Calculated properties

Compound & Symmetry & Case & Functional & Computed min. direct gap [eV] \\
\hline
Sr$_2$ZrTiO$_6$ & Fm-3m & - & GGA-PBEsol & 2.411 \\
Ca$_2$ZrTiO$_6$ & I4/m & on the lattice of Sr2ZrTiO6 & LDA & 2.631 \\
HgZnSeTe & R3m & - & HSE & 0.281 \\
SnSi$_4$Ge$_5$ & I-4m2 & - & B3LYP & 1.364 \\